Computed values

[r2SCAN+D3(BJ)] MgAgSe2O6 (C2/m), Bi substituting for Se, 1 in 6 (remark: doubtful: the average over energy may be far from the value at the Fermi level itself, and can even change the other way): mean density of states in a window of roughly ±0.4 eV centred on EF = 0.265 states/eV per atom